{"compound": "tetragonal O3PbTi", "space_group": "P4mm, no. 99", "method": "GW (G0W0@PBE)", "theoretical direct band gap [eV]": 3.998}
{"compound": "rhombohedral Al4C3", "space_group": "R-3m, no. 166", "method": "mBJ", "theoretical direct band gap [eV]": 2.712}